Computed values

Bi1 La1 Sb1 Y1 (R3m, no. 160), uniaxially strained by +2% along [112̄0], zero transverse strain by DFT-r2SCAN -> average distance from each atom to its closest neighbor 3.182 Å, shortest bond length from Bi to its first coordination sphere 3.184 Å, longest center-to-vertex distance in the Bi coordination polyhedron 3.327 Å